First-principles data

| Compound | Symmetry | Case | Functional | Remark | Result |
|---|---|---|---|---|---|
| ordered Mg$_{0.4}$Cd$_{0.6}$S | R-3m | -2% biaxial strain in the (10-10) plane | PET-OMAD-S+D3(BJ) (machine-learned potential) | - | energy relative to the unstrained cell 7.220 meV/atom; mean in-plane stress, positive in tension -3.244 GPa |
| beryllium oxide | P4$_{2}$/mnm | +3% uniaxial strain along [100] | Tersoff (force field) | - | energy relative to the unstrained cell 7.886 meV/atom; uniaxial stress, positive in tension 10.35 GPa |
| ZnBiI | Cmcm | +0.8% uniaxial strain along [001] | DFT (LDA) | - | energy relative to the unstrained cell 0.252 meV/atom; uniaxial stress, positive in tension 0.310 GPa |
| Hf3N4 | C2/m | -0.75% biaxial strain in the (001) plane | vdW-DF2 | - | energy relative to the unstrained cell 1.884 meV/atom; mean in-plane stress, positive in tension -2.830 GPa |
| aluminum nitride | R3m | -0.8% uniaxial strain along [0001] | PET-OMat-S (machine-learned potential) | - | energy relative to the unstrained cell 0.874 meV/atom; uniaxial stress, positive in tension -3.157 GPa |
| AgF$_{2}$H | P6$_{3}$/mmc | +4.5% shear strain between [1-100] and [0001] | MACE-MPA-0 (machine-learned potential) | - | energy relative to the unstrained cell -0.086 meV/atom; shear stress -0.041 GPa |
| Hg4SSeTe2 | I-42m | +2.4% uniaxial strain along [110] | DFT-HSE06 | - | energy relative to the unstrained cell 1.847 meV/atom; uniaxial stress, positive in tension 1.076 GPa |
| beta-tungsten | - | -2.4% biaxial strain in the (110) plane | GFN1-xTB (tight binding) | - | energy relative to the unstrained cell 26.44 meV/atom; mean in-plane stress, positive in tension -10.18 GPa |
| Mn$_{2}$CoAl | F-43m | +3% biaxial strain in the (110) plane | PET-OMat-S+D3(BJ) (machine-learned potential) | - | energy relative to the unstrained cell 24.31 meV/atom; mean in-plane stress, positive in tension 10.14 GPa |
| Ba$_{2}$Sr$_{2}$P$_{2}$O | I4/mmm | +1% biaxial strain in the (001) plane | SevenNet-0+D3(BJ) (machine-learned potential) | - | energy relative to the unstrained cell 1.739 meV/atom; mean in-plane stress, positive in tension 0.990 GPa |
| In$_{5}$GaAsPSb$_{4}$ | Cm | +1% uniaxial strain along [100], other dimensions held | PET-MAD-S 1.6 (machine-learned potential) | - | energy relative to the unstrained cell 0.696 meV/atom; uniaxial stress, positive in tension 0.714 GPa |
| InGa$_{2}$BAs$_{4}$ | R3m | -0.8% biaxial strain in the (0001) plane | PET-MAD-S 1.6 (machine-learned potential) | - | energy relative to the unstrained cell 1.233 meV/atom; mean in-plane stress, positive in tension -1.160 GPa |
| CuNiGe$_{3}$O$_{8}$ | Cm | -2.25% biaxial strain in the (100) plane, other dimensions held | DFT-r2SCAN | doubtful: two programs disagree under PBEsol | energy relative to the unstrained cell 16.98 meV/atom |
| CdHg$_{4}$Se$_{3}$Te$_{2}$ | Imm2 | +1.6% biaxial strain in the (001) plane, other dimensions held | DFT-r2SCAN | - | energy relative to the unstrained cell 4.760 meV/atom; mean in-plane stress, positive in tension 1.444 GPa |
| calcium peroxide | C2/c | -1.5% biaxial strain in the (001) plane | DFT-r2SCAN | - | energy relative to the unstrained cell 4.078 meV/atom; mean in-plane stress, positive in tension -3.176 GPa |
| HfTiN$_{2}$S | I4mm | -0.5% biaxial strain in the (001) plane | MS0 | - | energy relative to the unstrained cell 0.892 meV/atom; mean in-plane stress, positive in tension -1.198 GPa |
| Cu$_{2}$HgGeS$_{2}$Te$_{2}$ | C2 | +2% biaxial strain in the (010) plane, other dimensions held | PET-OMat-S (machine-learned potential) | - | energy relative to the unstrained cell 6.702 meV/atom; mean in-plane stress, positive in tension 2.077 GPa |
| zinc-blende InSb | F-43m | +2% uniaxial strain along [110] | DFT-PBEsol | - | energy relative to the unstrained cell 2.263 meV/atom; uniaxial stress, positive in tension 1.067 GPa |
| Fr5CuO2Te | P4/mmm | -2% biaxial strain in the (110) plane | DFT-r2SCAN | - | energy relative to the unstrained cell 3.215 meV/atom; mean in-plane stress, positive in tension -0.670 GPa |
| CsAlS2 | C2/c | +0.8% uniaxial strain along [010] | DFT-PBEsol | - | energy relative to the unstrained cell 0.110 meV/atom; uniaxial stress, positive in tension 0.146 GPa |
| CdHg$_{5}$Te$_{6}$ | P3m1 | +1.6% uniaxial strain along [0001], other dimensions held | DFT (LDA) | - | energy relative to the unstrained cell 1.958 meV/atom; uniaxial stress, positive in tension 1.162 GPa |
| In$_{3}$Al$_{2}$P$_{2}$As$_{3}$ | Imm2 | +1.5% shear strain between [100] and [001] | DFT-r2SCAN | - | energy relative to the unstrained cell 0.830 meV/atom; shear stress 0.708 GPa |
| delta-Al3Ni2 | P-3m1 | -1% uniaxial strain along [11-20] | MEAM (force field) | - | energy relative to the unstrained cell 0.714 meV/atom; uniaxial stress, positive in tension -1.628 GPa |
| cubic strontium chloride | - | -2.4% biaxial strain in the (111) plane | DFT-PBEsol | - | energy relative to the unstrained cell 4.792 meV/atom; mean in-plane stress, positive in tension -1.098 GPa |